DFT results

We ran r2SCAN on a neutral interstitial Cu atom (Cuᵢ) in barium iron niobium oxide (Ba₂FeNbO₆) (P4/mmm) (30-atom host supercell, chemical potentials taken from the elemental phases) (remark: not the ground state) and found that its ΔEf is 4.17 eV. When a (110) slab of cobalt nickel silicide (CoNiSi) (F4̄3m) (slab thickness = 7.6 Å) is calculated with PBEsol, the WF is 4.29 eV. We ran vdW-DF-cx on a (112̄0) slab of hafnium tungsten nitride (HfWN₂) (P6̄m2) (slab thickness = 5.8 Å) and found that its WF is 3.83 eV. When a neutral interstitial Cu atom (Cuᵢ) in gallium aluminum arsenide (Ga₄AlAs₅) (Imm2) (30-atom host supercell) is calculated with PBE, the theoretical widest DOS gap near the Fermi level EF is 0.568 eV and the theoretical HOMO-LUMO gap is 0.000 eV. In experiments on Al0.2Ga0.8As (alloy, F-43m), the band gap is 1.7 eV (film, host layers of quantum well solar cell). We ran MACE-MPA-0 (machine-learned potential) on Al₂In₂Sb₃N (Cmm2) and found that its arithmetic mean of the Voigt and Reuss shear moduli is 15.60 GPa, its E_VRH is 42.66 GPa, its ω_max(Γ) of the simulation cell is 536.5 1/cm, its E_mix (ref. In₄Sb₃N and Al₄Sb₃N, both P4̄3m) is -10.27 meV/atom, its VRH Poisson's ratio is 0.368 and its longitudinal wave velocity of the polycrystalline aggregate is 3.779 km s⁻¹. We ran PET-OMAD-S (machine-learned potential) on the (11-20) surface of PbSiGe2 (R3m) (8.3 Å film) and found that its E_surf is 0.71 J/m^2. When Hg₅S₃Se₂(112̄0) surface (R3m) (slab thickness = 4.2 Å) is calculated with LDA, the ionization energy is 5.51 eV. When intermetallic Ti₂TaNbRu₄ (P4/mmm) is calculated with PBE, the unit-cell parameter a is 4.422 Å and the unit-cell edge length c is 6.266 Å.